DFT results

transition-state theory on r²SCAN+rVV10 (no better than guessing on published processes) gives the initial uptake of (1-ethyl-1,4-cyclohexadiene)(ethylbenzene)ruthenium after the inhibitor trimethoxy(propyl)silane (100 Pa; a layer with a one-molecule gap in each cell wherever it stays) on uncovered TiN(100) compared with amorphous SiO2 having an OH density of 4.1 nm⁻² (precursor at 10 Pa) (remark: this method missed its lab check on sticking probabilities; first steps on ideal surfaces, not a film's selectivity; one patch of a glass that a learned potential made; the limits are for a further step that takes 1 s or no time; the reference surface relaxed to a lower form; the slab has a lower form; this approach missed its lab check on selectivity; uptake on SiO2 is rough; uptake on TiN(100) may be too low) a lower limit of log10 of the uptake rate on TiN(100) over that on SiO2 at 150 °C of -5.4, a lower limit of log10 of the uptake rate on TiN(100) over that on SiO2 at 250 °C of -6.6, a lower limit of log10 of the uptake rate on TiN(100) over that on SiO2 at 350 °C of -5.7, a log10 of the TiN(100)/SiO2 uptake rate ratio, upper limit, at 150 °C of -1.0, a log10 of the TiN(100)/SiO2 uptake rate ratio, upper limit, at 250 °C of 0.6 and a log10 of the TiN(100)/SiO2 uptake rate ratio, upper limit, at 350 °C of 1.9.